{"formula": "the reaction Pt(CH2)(CH3)(cod)* → Pt(CH3)(cod)* + CH2* on Pt(111)", "case": "cod: 1,5-cyclooctadiene", "xc": "r2SCAN+rVV10//rev-vdW-DF2", "remark": "the same calculation in rev-vdW-DF2 missed its lab check; an adsorbate's ring lies on the surface, and has nearly left its metal", "activation energy (E_a) relative to the adsorbed reactant state [eV]": 0.50}
{"formula": "non-crystalline In–Ga–Zn oxide with [In]:[Ga]:[Zn] = 3:2:1", "case": "O atom (bonded to 3 In and 1 Zn; 3.64 Å from the defect) at an O vacancy (charge +2; the missing O was bonded to 1 In, 1 Ga and 1 Zn; nearest metals Ga at 2.1 Å, Zn at 2.1 Å, In at 2.2 Å, Ga at 3.1 Å and Ga at 3.3 Å)", "xc": "HSE06 on r2SCAN geometries", "remark": "such values missed their lab check; a learned potential made the glass", "oxygen-17 quadrupolar coupling C_Q [MHz]": 2.63}
{"formula": "diffusion of Ti along the Σ3 (112) symmetric tilt grain boundary with a [1-10] tilt axis in bcc Mo", "xc": "RPBE", "remark": "the same calculation in r2SCAN missed its lab check", "activation enthalpy of diffusion in the [1-10] direction, including any defect formation enthalpy [eV]": 3.76, "activation enthalpy of diffusion in the [11-1] direction, including any defect formation enthalpy [eV]": 3.63, "minimum activation energy over directions, referenced to bulk diffusion [eV]": -0.46, "minimum Q_gb plus segregation energy, relative to lattice diffusion [eV]": -0.35}
{"formula": "Hf0.75Zr0.25O2:Ti (Pca2₁, Ti on 3.12% of cation sites)", "case": "at zero stress, one Hf23Zr8TiO64 SQS realization, spatially uniform switching, roles of polar and spacer layers exchanged", "xc": "r2SCAN+rVV10", "remark": "this method missed its lab check; another path to the same state is lower; real films switch at far lower fields", "intrinsic coercive field from max. dE/dP along the path, forward switching [MV/cm]": 15.4, "intrinsic E_c from the steepest slope of the path (backward) [MV/cm]": 15.7}
{"formula": "bare ruthenium (0001) substrate", "case": "band of the antisymmetric deformation of CH3 bonded to Ru and Si (mixed with the antisymmetric deformation of CH3 bonded to Si; the higher in wavenumber of 2 such; 2 modes per cell) at the reacting site after the step SiHMe3 → SiMe3* + H*, 1.0 nm² supercell", "xc": "r2SCAN+rVV10", "remark": "the product may have lower forms", "portion of the band attributable to the stated motion [%]": 73}
{"formula": "unpassivated (010) face of β-Ga2O3", "case": "ordered monolayer of the phosphonic acid C18H39O3P (R-PO(OH)2 → RPO3H* + H*, R = octadecyl, H* on a surface anion), molecular coverage 2.91 nm⁻², 2 per periodic cell", "xc": "optB88-vdW on rev-vdW-DF2 geometries", "remark": "this kind of calculation missed its lab check; such changes were mostly too negative; protons moved, so the layer isn't quite the equation's product; includes a rearrangement of the surface", "work function shift ΔΦ on coating (vacuum-level step, excluding band bending) [eV]": -1.07}
{"formula": "zinc-blende ZnS", "sg": "F-43m", "case": "vanadium (V, which isn't a vacancy) on Zn's site, with the pure elements as reservoirs", "xc": "hybrid DFT (HSE06)", "remark": "a hybrid suits this metal reservoir poorly; not checked against measurements", "formation energy (E_F = E_g/2) [eV]": -0.21, "favoured charge state with the Fermi energy at the middle of the band gap [e]": 1, "ΔE_f(q = +1) with the Fermi energy at the VBM [eV]": -1.90, "ΔE_f(q = 0) with the Fermi energy at the VBM [eV]": -0.11}
{"formula": "a shorted capacitor of wurtzite Al0.67Sc0.33N (0001) between W(110) electrodes", "case": "8 cation planes thick, ordered alloy with zigzag chains of the rarer cation, bcc W strained to fit the film, abrupt single-domain model, with 2/3 N added for each outermost cation at its top interface, polarized toward the top interface", "xc": "HSE06 band edges on the r2SCAN+rVV10 line-up", "remark": "this method missed its lab check", "n-type Schottky barrier with polarisation pointing away from the interface [eV]": 1.27, "Φ_n (P pointing toward the interface) [eV]": 2.36, "hole Schottky barrier height with polarization pointing away from the interface [eV]": 3.00, "hole barrier height for polarization directed toward the interface [eV]": 1.90}
{"formula": "Be on Ti's site in amorphous Ti42Si8N50", "case": "mean over sites", "xc": "PBEsol on r2SCAN geometries", "remark": "not checked against measurements; a learned potential made the glass; only 1 site gave a value; sites were chosen for an easy hop of the host's atom", "vacancy-assisted diffusion activation energy measured from the Ti self-diffusion value (difference of migration barriers, less the binding to the vacancy) [eV]": -1.09}
{"formula": "an extra Ir atom in organosilicate glass (SiCOH) with CH2 as a quarter of its bridges", "case": "Fermi level at mid-gap", "xc": "DFT (r2SCAN)", "remark": "not checked against measurements; the glass is a bond-switching model", "q of the most stable charge state [e]": 0.00}
{"formula": "vacancy-compensated Al-doped Pca2₁ ZrO2, Al on 12.5% of cation sites and vacancies on 3.12% of O sites", "case": "0% biaxial strain relative to the polar phase's (111) plane, lowest-energy orientation for this phase, one Zr28Al4O62 SQS cell", "xc": "DFT-PBEsol", "remark": "not checked against measurements; the best-oriented polar phase is strongly distorted", "min(a_pc, b_pc, c_pc) [Å]": 4.994, "intermediate-length cell edge in the pseudocubic setting [Å]": 5.070, "longest pseudocubic axis [Å]": 5.232}
{"formula": "low quartz (silica)", "case": "mercury incorporated on the silicon sublattice, charge -1, spin 1/2, about C2 symmetry, nucleus: Si with 4 O at 1.58 to 1.64 Å, 3.38 Å from the atom with the most spin, mean of 2 alike", "xc": "hybrid DFT (HSE06)", "remark": "the isotropic part lacks core polarization", "²⁹Si a_iso [MHz]": 7.29, "²⁹Si anisotropic HFCC A_aniso (A∥ = A_iso + 2A_aniso) [MHz]": -1.30}
{"formula": "hydroxylated (0001) surface of α-Al2O3 with a bridging OH density of 15.3 nm⁻²", "case": "In atom (bonded to 3 N, and to O of the surface) of intact adsorbed In(NMe2)3, 0.73 nm⁻² coverage", "xc": "r2SCAN ΔSCF on r2SCAN+rVV10 geometries", "remark": "its lab check passed, but had no case like this; its calibration, in a metal, may not carry over", "In 3d5/2 binding energy (referenced to the vacuum level of the adsorbate-free surface, calibrated to one measured line) [eV]": 449.10}
{"formula": "reaction 2 [AlH(CH3)2]2(g) + 1/4 [CuCl]4(g) → CuAl(s) + 2 Al(CH3)3(g) + Al(CH3)2Cl(g) + 2 H2(g)", "xc": "ωB97M(2) with measured sublimation enthalpies and rev-vdW-DF2's formation energy of the solid", "remark": "the same calculation in ωB97M-V missed its lab check", "reaction enthalpy at 298 K [eV]": -0.15}
{"formula": "single Nb adatom at a type-A step edge (square microfacet) of Re(0001)", "xc": "r2SCAN+rVV10", "remark": "this method missed its lab check on metal adatoms", "ΔE_ads at the bottom of the step, from the free atom (negative for exothermic adsorption) [eV]": -7.448}
{"formula": "Ir(acac)(CO)2* → Ir(CH3C(O)CC(CH3)O)(CO)2* + H* on Ir(111) with 7.4 preadsorbed O atoms per nm²", "case": "1.61 nm² cell, acac: acetylacetonate", "xc": "r2SCAN+rVV10//rev-vdW-DF2", "remark": "the same calculation in rev-vdW-DF2 missed its lab check on clean surfaces' barriers; the barrier may be far too high, as the path may not begin at the reactant's lowest pose", "activation energy (E_a) relative to the adsorbed reactant state [eV]": 1.53}
{"formula": "hexagonal gallium nitride", "case": "indium–manganese complex (In_Ga–Mn_Ga), q = -1, S = 5/2, approximate Cs symmetry", "xc": "r2SCAN on HSE06 geometries", "sum of Ga atomic spin populations [electrons]": 0.13, "sum of In atomic spin populations [electrons]": 0.01, "sum of Mn atomic spin populations [electrons]": 4.47, "sum of N atomic spin populations [electrons]": 0.40}
{"formula": "clean Ge(001)-2×1", "case": "reaction In (adatom) + Ge (top layer) → In (top layer) + Ge (adatom) (an adatom's exchange into the top layer), 2.56 nm² cell", "xc": "transition-state theory on rev-vdW-DF2//r2SCAN+rVV10", "remark": "not checked against measurements; may be too high, as neighbouring dimers tilt alike at a saddle", "log10[k(300 °C)/s⁻¹]": 3.7, "log10[k(400 °C)/s⁻¹]": 5.1, "log10[k(500 °C)/s⁻¹]": 6.1}
{"formula": "reaction Sc(CH3NCH2)(N(CH3)2)2* → Sc(N(CH3)2)2* + CH3NCH2* on Sc/Si-terminated ScSi(010) (axes c < a < b)", "xc": "r2SCAN+rVV10//rev-vdW-DF2", "remark": "the same calculation in rev-vdW-DF2 missed its lab check; further bonds break past the saddle", "activation energy (E_a) relative to the adsorbed reactant state [eV]": 1.94}
{"formula": "monoclinic HfO2", "sg": "P21/c", "case": "Sc on Hf's site next to W on Hf's site, charge +2, spin 1/2, about C1 symmetry", "xc": "hybrid DFT (HSE06)", "sum of Hf atomic spin populations [electrons]": -0.03, "sum of O atomic spin populations [electrons]": 1.04, "sum of Sc atomic spin populations [electrons]": -0.01, "sum of W atomic spin populations [electrons]": 0.00}
{"formula": "amorphous In-Ga-O with In:Ga = 2:1", "case": "O atom (of those within 4 Å) whose 1s level changes most at interstitial H (charge -1)", "xc": "LAK ΔSCF on r2SCAN geometries", "remark": "not checked against measurements; a learned potential made the glass; without the cell's charged background, about 0.2 eV higher per unit of positive charge; some sites aren't minima in HSE06; some sites include a lasting rearrangement of the glass; most sites probably have a lower form", "avg. ΔBE(O 1s) (32 sites, vs. mean O BE of the defect-free film) [eV]": -0.33, "XPS binding-energy shift of O 1s from the oxygen average in the defect-free film (lowest value among 32 sites) [eV]": -0.90, "O 1s BE shift vs. the defect-free film's O mean (highest of 32 sites) [eV]": 0.53, "chemical shift of the O 1s binding energy with respect to its average in the defect-free film, averaged over the 10 O atoms bound to 2 In and 1 Ga [eV]": -0.54, "chemical shift of the O 1s binding energy with respect to its average in the defect-free film, averaged over the 3 O atoms bound to 2 In and 2 Ga [eV]": -0.25, "average O 1s binding energy shift of the 6 O atoms coordinated by 3 In, with respect to the O average in the defect-free film [eV]": -0.26}
{"formula": "Pd(111) with its terrace covered by 3.8 Cl per nm²", "case": "etch step *PdCl + *Cl → PdCl2(g) (the Pd is an adatom, and takes Cl from the terrace), surface unit cell of 1.05 nm²", "xc": "rev-vdW-DF2//r2SCAN+rVV10", "remark": "not checked against measurements; its electronic state is in doubt; the open-shell product is less sure; the saddle may be that of another motion", "E_a,overall (largest rise from any state to a later one, incl. desorption) [eV]": 3.52}
{"formula": "2H-aluminum nitride", "case": "germanium–oxygen complex (Ge_Al–O_N), charge -1, spin 1/2, about C1 symmetry, nucleus: Al with 4 N at 1.85 to 1.90 Å, 3.14 Å from the atom with the most spin", "xc": "r2SCAN on HSE06 geometries", "remark": "this charge is never the stable one", "²⁷Al quadrupolar coupling constant [MHz]": 3.39, "net spin within the atom's Voronoi cell [electrons]": 0.004}
{"formula": "the gas-phase ion-pair formation e⁻ + W(CO)5(NMe3) → W(CO)4(NMe3)⁻ + CO⁺ + e⁻", "xc": "ωB97M-V//ωB97X-D3(BJ)", "remark": "not checked against measurements", "0 K thermochemical threshold energy [eV]": 14.71}
{"formula": "a single W adatom on Cu(111) with a quarter monolayer of N", "xc": "RPBE", "remark": "not checked against measurements; the adatom is metastable, as it's lower once it enters or rearranges the surface; it may sink or react before it hops; the added element's arrangement is assumed", "adatom migration barrier for hopping in the most favourable direction [eV]": 2.369}
{"formula": "one Br atom on free-standing monolayer h-BN with a Stone-Wales defect", "case": "the relaxed defect's two sides differ, and one is called the upper, where it lands from above", "xc": "RPBE-D3(0) on r2SCAN+rVV10 geometries", "remark": "bonds of the sheet break open; new bonds form within the sheet; the atom heals the defect", "total m_spin [Bohr magnetons]": 1}
{"formula": "gaseous MnEt(CO)5", "case": "name: pentacarbonyl(ethyl)manganese", "xc": "ωB97M-V//ωB97X-D3(BJ)", "contribution of manganese 3d atomic orbitals to the molecular orbital that loses an electron on vertical ionization [%]": 75, "contribution of oxygen 2p atomic orbitals to the molecular orbital that loses an electron on vertical ionization [%]": 13, "contribution of carbon 2p atomic orbitals to the molecular orbital that loses an electron on vertical ionization [%]": 10, "rms radius of the orbital vacated by ionization without geometry relaxation [Å]": 1.5}
{"formula": "(001)-oriented polar orthorhombic Hf0.5Zr0.5O2 (space group Pca2_1) between short-circuited (110)-oriented molybdenum electrodes", "case": "8 cation planes thick, ordered alloy, bcc Mo strained to fit the film, abrupt single-domain model, polarization counted from cubic fluorite, with Zr in place of all the outermost cations at its top interface", "xc": "RPBE on r2SCAN+rVV10 geometries", "remark": "not checked against measurements; such voltages were far off in lab checks, mostly with the wrong sign", "V_built-in (top-electrode minus bottom-electrode electron barrier, zero electric displacement) [V]": 0.39}
{"formula": "A-lanthanum oxide", "case": "aluminum–germanium complex (Al_La–Ge_La), q = -1", "xc": "DFT (r2SCAN)", "remark": "such values missed their lab check", "initial-state chemical shift of the oxygen 1s binding energy for one atom 0.9 Å from the centre of the defect, referenced to the perfect lattice [eV]": 0.43, "initial-state chemical shift of the oxygen 1s binding energy for one atom 2.1 Å from the centre of the defect, referenced to the perfect lattice [eV]": -0.27, "initial-state O 1s core-level shift (CLS) in binding energy vs. pristine bulk, mean over 2 atoms 2.5 Å from the defect centre [eV]": 0.30, "initial-state O 1s core-level shift (CLS) in binding energy vs. pristine bulk, mean over 2 atoms 2.9 Å from the defect centre [eV]": 0.01, "initial-state chemical shift of the oxygen 1s binding energy for one atom 3.5 Å from the centre of the defect, referenced to the perfect lattice [eV]": -0.32, "initial-state chemical shift of the oxygen 1s binding energy for one atom 3.6 Å from the centre of the defect, referenced to the perfect lattice [eV]": -0.26}
{"formula": "amorphous Ga-Zn-O with Ga:Zn = 1:1", "case": "Ga atom (with a share of the trapped electrons; neighbours O at 1.83, 1.92 and 1.94 Å; nearest metal Zn at 2.35 Å; 3.32 Å from the defect) at interstitial H (charge -1; as a hydroxyl; nearest metals Zn at 2.5 Å, Ga at 2.6 Å, Ga at 2.6 Å, Zn at 2.7 Å and Zn at 2.9 Å)", "xc": "DFT (r2SCAN)", "remark": "not checked against measurements; a learned potential made the glass; metals trap two of the electrons; without the cell's charged background, about 0.2 eV higher per unit of positive charge; with the core hole its sign may differ", "initial-state Ga 1s core-level binding energy shift relative to the Ga average in the defect-free film [eV]": -0.44, "defect-induced initial-state shift in the Ga 1s binding energy of the same atom [eV]": 0.01}
{"formula": "rutile titanium dioxide", "sg": "P42/mnm", "case": "gallium incorporated on the titanium sublattice, μ_tot(q = 0) = 1 μB, μ_tot(q = -1) = 0 μB", "xc": "hybrid DFT (HSE06)", "remark": "depends on the cell's size", "generalized coordinate change ΔQ, charge states 0/-1 [amu^½ Å]": 3.84, "maximum atomic displacement between charge states 0 and -1 [Å]": 0.28}
{"formula": "HfSiO4", "sg": "I41/amd", "case": "Ni on Hf's site, charge 0, spin 1, about C1 symmetry, nucleus: O with 1 Si at 1.62 Å, 1 Ni at 2.12 Å and 1 Hf at 2.17 Å, 2.12 Å from the atom with the most spin", "xc": "hybrid DFT (HSE06)", "atomic p spin population ρ_p (PAW sphere) [electrons]": 0.023}